Simulation summary

Within PBEsol on r2SCAN geometries, substitutional Re on the Ru site in amorphous Ru50Ti50 (mean across local environments, one per site) (remark: not checked against measurements; a learned potential made the glass) is found to have a substitution energy (against bulk Re and bulk Ru) of 0.55 eV.
the IrAl(110) surface (Al/Ir-terminated) containing one Ir_Al defect at a depth of 2.2 Å was studied in BEEF-vdW on rescaled rev-vdW-DF2 geometries (remark: the same calculation in rev-vdW-DF2 missed its lab check on pure metals), where its substitution energy (Ir taken from solid Ir, Al returned to solid Al) equals 3.43 eV and its segregation energy (from the like site 4.4 Å deep, negative if this site is favored) equals -0.49 eV.
W substituting for one Si atom in the top layer of Si/Ti-terminated TiSi(210) (axes b < c < a) was studied in RPBE on rescaled rev-vdW-DF2 geometries (remark: the same calculation in rev-vdW-DF2 missed its lab check on pure metals), where its substitution energy (W taken from solid W, Si returned to solid Si) equals 3.38 eV and its segregation energy (from the like site 5.0 Å deep, negative if this site is favored) equals 0.26 eV.
Ge in place of one Ti atom 4.2 Å below the Si-terminated C49-TiSi2(021) surface (axes a < c < b) was studied in RPBE on rescaled rev-vdW-DF2 geometries (remark: the same calculation in rev-vdW-DF2 missed its lab check on pure metals; the real surface would probably be partly covered by its own adatoms), where its substitution energy (Ge taken from solid Ge, Ti returned to solid Ti) equals 4.57 eV.